HISS gives an ordinary Si-Si bond with an additional fluorine atom close to the interface between SiO2 and fully relaxed Si0.5Ge0.5(001) (0.7 Å into the Si0.5Ge0.5 from interface 2) (remark: one site in one model; a metastable level in HSE06; the same calculation in HSE06 missed its lab check) a Fermi level position above the Si0.5Ge0.5 VBM where the stable charge state changes between +1 and 0 of 0.70 eV.